Calculations on orthorhombic La2NdO4PrSe3 [Amm2, #38] with HSE06 (remark: 4f levels left out) yield a calculated band gap of 2.3 eV. With HSE06, we obtain for tetragonal BeHg3Te4 [I-42m, #121] a calculated band gap of 0.9 eV. With r²SCAN, we obtain for Mg7TiH16 [Fm-3m] a calculated band gap of 0.0 eV. Calculations on monoclinic Cs2F8Hg3 [C2/m, #12] with HSE06 yield a calculated band gap of 3.8 eV. Calculations on monoclinic Br8Sn2Zr [C2/m, #12] with HSE06 yield a calculated band gap of 2.9 eV. With HSE06, we obtain for orthorhombic CuF4KRb [Cmcm, #63] a calculated band gap of 2.9 eV. Calculations on RbCd(SCN)3 [P21/c] with HSE06 yield a calculated band gap of 4.5 eV. With HSE06, we obtain for orthorhombic CaF6RbV [Imma, #74] a calculated band gap of 3.6 eV. With HSE06, we obtain for monoclinic ClN2Rb2 [C2/m, #12] a calculated band gap of 1.4 eV. With r2SCAN+rVV10, we obtain for orthorhombic Br4CaNaTl [Imma, #74] a calculated band gap of 4.1 eV. Calculations on cubic GeTe [Fm-3m, #225] with GW (G0W0@HSE06) yield a calculated band gap of 0.4 eV. Measurements on GeTe (amorphous) find an optical gap of 0.52 eV (298 K, photon energy where absorption coefficient is 100 cm-1). Calculations on monoclinic C6CoCs2KN6 [P21/c, #14] with HSE06 yield a calculated band gap of 6.9 eV.